DFT results

## TiSn7O16 (Immm)
DFT (r2SCAN) results
Ti-site Vzz: -2.48 ×10²¹ V/m²
(Vxx − Vyy)/Vzz at the Ti site: 0.74
magnitude of the Ti quadrupole coupling constant: 14.8 MHz
highest NQR transition frequency for Ti: 2.99 MHz

## tetragonal Fe4ZrP2 (P42/mnm)
DFT (r2SCAN) results
Zr-site Vzz: 1.01 ×10²¹ V/m²
(Vxx − Vyy)/Vzz at the Zr site: 0.71
magnitude of the Zr quadrupole coupling constant: 4.28 MHz
highest NQR transition frequency for Zr: 1.19 MHz
Fe-site Vzz: -2.41 ×10²¹ V/m²
(Vxx − Vyy)/Vzz at the Fe site: 0.39